cubic Ba$_{3}$Nb$_{4}$O$_{12}$ [Im-3m] by DFT (r2SCAN) -> spectral position of the reflectivity minimum 640 nm, R at the reflectance dip 0.0 %
monoclinic CaCoF$_{5}$ [C2/c] by r2SCAN+U -> valence-band separation E$_{v1}$ − E$_{v2}$ within the VBM spin channel 0.00 eV
monoclinic Ba$_{2}$GeS$_{5}$ [Cm] by r2SCAN+rVV10 -> calculated E$_{g}$^dir 1.87 eV
Rb2Na4ZnSn2 [C2/m] by hybrid DFT (HSE06) -> calculated band-gap energy 0.00 eV
allabogdanite (Fe2P) [Pnma] by DFT (r2SCAN) -> mean Bader basin volume V$_{Bader}$ of Fe 9.9 Å^3, mean Bader basin volume V$_{Bader}$ of P 13.5 Å^3
orthorhombic CuFe$_{2}$S$_{3}$ by DFT (r2SCAN) -> average spin moment m$_{s}$ per Fe site including the moments it induces 3.84 Bohr magnetons
orthorhombic Co$_{6}$Ge$_{2}$Si [Amm2] by DFT (r2SCAN) -> single-crystal elastic constant C11 250 GPa, single-crystal elastic constant C12 120 GPa, single-crystal elastic constant C13 158 GPa, single-crystal elastic constant C22 330 GPa, single-crystal elastic constant C23 168 GPa, single-crystal elastic constant C33 303 GPa
NdCu3Fe4O12 [No. 204] by r2SCAN+U -> ΔH$_{f}$ -1.57 eV atom⁻¹
cubic Ti$_{6}$Pd$_{7}$Al$_{16}$ [Fm-3m] by DFT (r2SCAN) -> single-crystal elastic constant C11 213 GPa, single-crystal elastic constant C12 98.0 GPa, single-crystal elastic constant C44 91.2 GPa
Ba2CePtO6 [Fm-3m] by DFT (r2SCAN) -> bandgap pressure coefficient α$_{P}$ 20.2 meV/GPa, calculated volume deformation potential of the band gap a$_{V}$ -3.09 eV, calculated volume deformation potential of the minimum direct band gap -3.09 eV, inverse volume compressibility 153 GPa
monoclinic K$_{3}$Li$_{2}$IO$_{6}$ [C2/m] by DFT (r2SCAN) -> ΔH$_{f}$ -1.49 eV atom⁻¹
Li2PbMgCl6 [R3] by DFT (r2SCAN) -> m$_{e}$* 1.20 mₑ
K4NiAs2 [R-3m] by r2SCAN+rVV10 -> bulk-to-shear modulus ratio 2.19, speed of sound (longitudinal) 3.42 km s⁻¹, shear wave velocity 1.82 km s⁻¹, v$_{m}$ 2.03 km s⁻¹, Debye temperature θ$_{D}$ 186 K, amorphous limit of the lattice thermal conductivity 0.37 W m⁻¹ K⁻¹
monoclinic La$_{4}$RhPt$_{2}$ [C2/m] by DFT (r2SCAN) -> density of electronic states at ε$_{F}$ 0.75 per eV per atom
trigonal CdPtCl$_{6}$ [P-31c] by r2SCAN+rVV10 -> m$_{e}$* 5.30 mₑ
Ca3TlN [Pm-3m] by DFT (r2SCAN) -> absorption cross section per unit volume of a small sphere in water from 400 to 700 nm 20 μm²/μm³, absorption cross section per unit volume of a small sphere in water from 700 to 1350 nm 19 μm²/μm³
EuAlSn [P63/mmc] by DFT (r2SCAN) -> principal EFG component V$_{zz}$ at the Al site 1.08 ×10²¹ V/m², quadrupole asymmetry parameter for aluminum 0.00, Al quadrupolar coupling constant C$_{Q}$ (absolute value) 3.81 MHz, highest nuclear quadrupole resonance frequency of aluminum 1.14 MHz, principal EFG component V$_{zz}$ at the Sn site -7.97 ×10²¹ V/m², quadrupole asymmetry parameter for tin 0.00
monoclinic Ba$_{2}$SrTaO$_{6}$ [C2/m] by DFT (r2SCAN) -> atomic volume 16.4 Å3/atom
triclinic Cu$_{5}$Au$_{4}$Al [P-1] by DFT (r2SCAN) -> single-crystal elastic constant C45 5.5 GPa, single-crystal elastic constant C46 6.5 GPa, single-crystal elastic constant C56 13.7 GPa
monoclinic KAgZrTe$_{3}$ [P2$_{1}$/m] by r2SCAN+rVV10 -> n-type DOS effective mass 0.82 mₑ, effective density of states in the conduction band at 300 K 1.9e+19 cm⁻³, CB1–CB2 separation 0.13 eV, hole effective mass m$_{p}$* 0.44 mₑ, DOS effective mass m*$_{DOS}$ (holes) 0.81 mₑ, valence-band effective DOS at 300 K 1.8e+19 cm⁻³
SrPbHg2F8 [I-4m2] by DFT (r2SCAN) -> principal EFG component V$_{zz}$ at the F site -3.65 ×10²¹ V/m², quadrupole asymmetry parameter for fluorine 0.78
monoclinic TlAgPu$_{2}$Cl$_{8}$ [P2/m] by r2SCAN+rVV10 shifted to the HSE06 gap -> index of refraction at 589 nm for light polarized 42° from the c-axis 1.77, index of refraction for b-polarized light (589 nm) 1.85, refractive index at 589 nm for light polarized at 46° to a 1.87
monoclinic La$_{2}$Fe$_{17}$C$_{2}$ [C2/m] by DFT (r2SCAN) -> ρ × λ (worst axis) 35.4 ×10⁻¹⁶ Ω m², degree of transport spin polarisation 48 %
triclinic Br$_{3}$Cl [P-1] by r2SCAN+rVV10 shifted to the HSE06 gap -> refractive index at 589 nm in a direction 50° from the b axis 1.63, index of refraction at 589 nm for light polarized 47° from the c-axis 2.62, index of refraction at 589 nm for light polarized 45° from the c-axis 2.75